Computed values

Q: What does DFT-LDA give for Mg₂Zr₃In₃ (space group C222, #21) (remark: doubtful: it includes the strain energy of another functional's geometry)?
A: The E_mix (ref. MgZr₃ and MgIn₃, both I4/mmm) is -102.6 meV per atom.